Computed values

Formula; Symmetry; Functional; Result
tetragonal Mn4Pt15Ga; P4/mmm; DFT (r2SCAN); states at Fermi level with spin-orbit coupling 0.73 per eV per atom
orthorhombic Rb2Zn5As4; Cmcm; DFT (r2SCAN); "shear modulus 31.8 GPa; Young's modulus 78.8 GPa; Poisson ratio 0.24; density 5.45 g/cm³; hydrostatic bulk modulus 50.0 GPa; universal anisotropy index 0.30"
tetragonal Fe2Rh3Cu; P4/mmm; DFT (r2SCAN); "states at the Fermi level per eV per atom of its element (Fe 3d) 0.24; states at the Fermi level per eV per atom of its element (Rh 4d) 0.36; states at the Fermi level per eV per atom of its element (Cu 3d) 0.31"
tetragonal Sc2Ir3ZnSi4; P-4m2; DFT (r2SCAN); "states at Fermi level with spin-orbit coupling 0.49 per eV per atom; cohesive energy with spin-orbit coupling 5.57 eV/atom"
tetragonal CeMnPuO6; P42nm; r²SCAN+U; mean electron effective mass 36.00 electron masses
tetragonal BaPd4Ga4; I4/m; DFT (r2SCAN); "mean Bader charge (Ba) 1.31 e; mean Bader charge (Pd) -0.66 e; mean Bader charge (Ga) 0.33 e"
orthorhombic Mg11Pd4In9; Cmmm; DFT (r2SCAN); resistivity times mean free path along worst axis 21.6 ×10⁻¹⁶ Ω m²
Ba3ThTe7; Imm2; r²SCAN+rVV10; calculated band gap 0.40 eV